First-principles data

[r²SCAN+rVV10] bare Cu(111), trimethylaluminium adsorbed on a full inhibitor layer of acetic acid (bound by AcOH → C2H3O2* + ½ H2; 6.7 per nm²), 1.48 nm² cell: closest approach of the molecule's Al to any inhibitor C atom = 3.13 Å, z-position of the precursor Al relative to the top heavy atom of the undisturbed layer = 2.8 Å, net Bader charge of the adsorbed molecule = 0.01 e